Computed values

ordered Ge0.25Si0.75 in Cm, no. 8, +1.5% uniaxial strain along [100] | GFN1-xTB (tight binding) | calculated band gap: 0.4 eV
ordered Mg0.5Hg0.5Br2, ultrathin sheet | PBEsol | energy of formation: -1.1 eV per atom
MnAu3B2C2 in P-6m2 | revPBE | density of states within about 0.2 eV of the Fermi level: 0.497 states/eV per atom
fcc Fe | PBE (remark: not the ground state) | density of states within about 0.2 eV of the Fermi level: 1.491 states/eV per atom | mean Fermi velocity: 3.710 10⁵ m/s | spin polarisation near the Fermi level: 19.17 % | shear modulus (Hill average): 137.3 GPa | Young's modulus (Hill average): 336.6 GPa | elastic constant C11: 328.0 GPa [measured: Young's modulus 120 GPa (austenite (fcc), 1185 K, dynamic technique), C11 154 GPa (fcc, 1428 K); Fe (Im-3m): shear modulus 80 GPa (99.9+% purity)]